DFT results

[PBEsol] RuScBa2O6 [Fm-3m], Eu on the Ba site (Eu_Ba), substituted fraction x = 1/6 (remark: not the ground state): density of states within about 0.4 eV of the Fermi level = 0.500 states/eV per atom, spin polarisation near the Fermi level = 46.84 %, net spin moment of the cell = 14.38 μB, largest spin moment on one atom = 6.524 μB
[GAM] ZrPdPtSi2 [I-4m2]: density of states within about 0.4 eV of the Fermi level = 0.504 states/eV per atom